Compound, System, Method, Remark, "O K-edge XANES peak height (absolute cross section, peak 1 of 4) [Mb]", O K-edge absorption cross section at the 2nd of 4 peaks [Mb], σ_abs at the 3rd of 4 O K-edge peaks [Mb], Absolute height of the 4th of 4 oxygen K-edge XAS peaks [Mb]
a-InGaZnO₄ at a low density of 4.75 g/cm³, "O atom (of a hydroxyl; neighbours Ga at 1.97 Å (which has 4 O), In at 2.24 Å (5 O), Zn at 2.31 Å (5 O); H at 0.966 Å; 0.97 Å from the defect) at interstitial H (charge +1; as a hydroxyl; nearest metals Ga at 2.4 Å, In at 2.6 Å, Zn at 2.8 Å, Ga at 3.2 Å and Zn at 3.3 Å), 1 eV broadening, energy scale calibrated to ZnO's measured peak", LAK with a full core hole on r2SCAN geometries, not checked against measurements; a learned potential made the glass, 1.18, 0.90, 0.95, 0.39